{"compound": "F6Ni2Sr", "space_group": "P-31m", "method": "r2SCAN+U shifted to the HSE06 gap", "direct optical absorption onset E_onset at 1 μm⁻¹ [eV]": 6.44, "calculated absorption onset energy minus bandgap [eV]": 0.11, "direct optical absorption onset E_onset at 10 μm⁻¹ [eV]": 8.31, "direct contribution to the absorption coefficient at 589 nm [per μm]": 0.00, "theoretical maximum power conversion efficiency of a 0.5 μm thick solar cell from direct absorption [%]": 0.0}
{"compound": "α-PbCl2-type F2Mn", "method": "r2SCAN+U shifted to the HSE06 gap", "direct optical absorption onset E_onset at 1 μm⁻¹ [eV]": 6.45, "calculated absorption onset energy minus bandgap [eV]": 1.00, "direct optical absorption onset E_onset at 10 μm⁻¹ [eV]": 7.42, "direct contribution to the absorption coefficient at 589 nm [per μm]": 0.00, "theoretical maximum power conversion efficiency of a 0.5 μm thick solar cell from direct absorption [%]": 0.0}
{"compound": "C10H16Cl6", "space_group": "C2/c", "method": "r2SCAN+rVV10 shifted to the HSE06 gap", "direct optical absorption onset E_onset at 1 μm⁻¹ [eV]": 7.27, "calculated absorption onset energy minus bandgap [eV]": 0.40, "direct optical absorption onset E_onset at 10 μm⁻¹ [eV]": 7.46, "direct contribution to the absorption coefficient at 589 nm [per μm]": 0.00, "theoretical maximum power conversion efficiency of a 0.5 μm thick solar cell from direct absorption [%]": 0.0}
{"compound": "C15H16N4O2", "space_group": "Cc", "method": "r2SCAN+rVV10 shifted to the HSE06 gap", "direct optical absorption onset E_onset at 1 μm⁻¹ [eV]": 4.62, "calculated absorption onset energy minus bandgap [eV]": 0.03, "direct optical absorption onset E_onset at 10 μm⁻¹ [eV]": 4.98, "direct contribution to the absorption coefficient at 589 nm [per μm]": 0.00, "theoretical maximum power conversion efficiency of a 0.5 μm thick solar cell from direct absorption [%]": 0.0}
{"compound": "C28H24N2O2S", "space_group": "C2", "method": "r2SCAN+rVV10 shifted to the HSE06 gap", "direct optical absorption onset E_onset at 1 μm⁻¹ [eV]": 4.61, "calculated absorption onset energy minus bandgap [eV]": 0.01, "direct optical absorption onset E_onset at 10 μm⁻¹ [eV]": 4.73, "direct contribution to the absorption coefficient at 589 nm [per μm]": 0.00, "theoretical maximum power conversion efficiency of a 0.5 μm thick solar cell from direct absorption [%]": 0.0}
{"compound": "BaHgO6Se2", "space_group": "R-3", "method": "r2SCAN shifted to the HSE06 gap", "direct optical absorption onset E_onset at 1 μm⁻¹ [eV]": 4.20, "calculated absorption onset energy minus bandgap [eV]": 0.33, "direct optical absorption onset E_onset at 10 μm⁻¹ [eV]": 4.95, "direct contribution to the absorption coefficient at 589 nm [per μm]": 0.00, "theoretical maximum power conversion efficiency of a 0.5 μm thick solar cell from direct absorption [%]": 0.0}
{"compound": "Ca3GeO4Cl2", "space_group": "Pnma", "method": "r2SCAN shifted to the HSE06 gap", "direct optical absorption onset E_onset at 1 μm⁻¹ [eV]": 6.19, "calculated absorption onset energy minus bandgap [eV]": 0.28, "direct optical absorption onset E_onset at 10 μm⁻¹ [eV]": 6.83, "direct contribution to the absorption coefficient at 589 nm [per μm]": 0.00, "theoretical maximum power conversion efficiency of a 0.5 μm thick solar cell from direct absorption [%]": 0.0}
{"compound": "Cs3GdF6", "space_group": "I4/m", "method": "r2SCAN shifted to the HSE06 gap", "direct optical absorption onset E_onset at 1 μm⁻¹ [eV]": 8.66, "calculated absorption onset energy minus bandgap [eV]": 0.91, "direct optical absorption onset E_onset at 10 μm⁻¹ [eV]": 9.14, "direct contribution to the absorption coefficient at 589 nm [per μm]": 0.00, "theoretical maximum power conversion efficiency of a 0.5 μm thick solar cell from direct absorption [%]": 0.0}
{"compound": "C3H20Cl2N2O5Pt", "space_group": "P-1", "method": "r2SCAN+rVV10 shifted to the HSE06 gap", "direct optical absorption onset E_onset at 1 μm⁻¹ [eV]": 4.53, "calculated absorption onset energy minus bandgap [eV]": 0.78, "direct optical absorption onset E_onset at 10 μm⁻¹ [eV]": 5.16, "direct contribution to the absorption coefficient at 589 nm [per μm]": 0.00, "theoretical maximum power conversion efficiency of a 0.5 μm thick solar cell from direct absorption [%]": 0.1}
{"compound": "K3Na2TiF9", "space_group": "P-3m1", "method": "r2SCAN shifted to the HSE06 gap", "direct optical absorption onset E_onset at 1 μm⁻¹ [eV]": 5.27, "calculated absorption onset energy minus bandgap [eV]": 0.64, "direct optical absorption onset E_onset at 10 μm⁻¹ [eV]": 7.65, "direct contribution to the absorption coefficient at 589 nm [per μm]": 0.00, "theoretical maximum power conversion efficiency of a 0.5 μm thick solar cell from direct absorption [%]": 0.0}
{"compound": "Cl4Na2Ra", "space_group": "Cmcm", "method": "r2SCAN+rVV10 shifted to the HSE06 gap", "direct optical absorption onset E_onset at 1 μm⁻¹ [eV]": 6.37, "calculated absorption onset energy minus bandgap [eV]": 0.04, "direct optical absorption onset E_onset at 10 μm⁻¹ [eV]": 6.97, "direct contribution to the absorption coefficient at 589 nm [per μm]": 0.00, "theoretical maximum power conversion efficiency of a 0.5 μm thick solar cell from direct absorption [%]": 0.0}
{"compound": "Ba2Al3O6F", "space_group": "P-1", "method": "r2SCAN shifted to the HSE06 gap", "direct optical absorption onset E_onset at 1 μm⁻¹ [eV]": 6.74, "calculated absorption onset energy minus bandgap [eV]": 0.69, "direct optical absorption onset E_onset at 10 μm⁻¹ [eV]": 7.32, "direct contribution to the absorption coefficient at 589 nm [per μm]": 0.00, "theoretical maximum power conversion efficiency of a 0.5 μm thick solar cell from direct absorption [%]": 0.0}
{"compound": "KTeOF3", "space_group": "P21", "method": "r2SCAN shifted to the HSE06 gap", "direct optical absorption onset E_onset at 1 μm⁻¹ [eV]": 6.01, "calculated absorption onset energy minus bandgap [eV]": 0.09, "direct optical absorption onset E_onset at 10 μm⁻¹ [eV]": 6.01, "direct contribution to the absorption coefficient at 589 nm [per μm]": 0.00, "theoretical maximum power conversion efficiency of a 0.5 μm thick solar cell from direct absorption [%]": 0.0}
{"compound": "Ba2N4RbRe", "space_group": "Pmn21", "method": "r2SCAN shifted to the HSE06 gap", "direct optical absorption onset E_onset at 1 μm⁻¹ [eV]": 3.38, "calculated absorption onset energy minus bandgap [eV]": 0.21, "direct optical absorption onset E_onset at 10 μm⁻¹ [eV]": 3.98, "direct contribution to the absorption coefficient at 589 nm [per μm]": 0.00, "theoretical maximum power conversion efficiency of a 0.5 μm thick solar cell from direct absorption [%]": 1.9}
{"compound": "Ca3Na2O10Si3", "space_group": "C2/c", "method": "r2SCAN shifted to the HSE06 gap", "direct optical absorption onset E_onset at 1 μm⁻¹ [eV]": 6.84, "calculated absorption onset energy minus bandgap [eV]": 0.61, "direct optical absorption onset E_onset at 10 μm⁻¹ [eV]": 7.61, "direct contribution to the absorption coefficient at 589 nm [per μm]": 0.00, "theoretical maximum power conversion efficiency of a 0.5 μm thick solar cell from direct absorption [%]": 0.0}
{"compound": "Li3O8P2W", "space_group": "C2/m", "method": "r2SCAN+U shifted to the HSE06 gap", "direct optical absorption onset E_onset at 1 μm⁻¹ [eV]": 3.85, "calculated absorption onset energy minus bandgap [eV]": 0.21, "direct optical absorption onset E_onset at 10 μm⁻¹ [eV]": 4.01, "direct contribution to the absorption coefficient at 589 nm [per μm]": 0.00, "theoretical maximum power conversion efficiency of a 0.5 μm thick solar cell from direct absorption [%]": 0.2}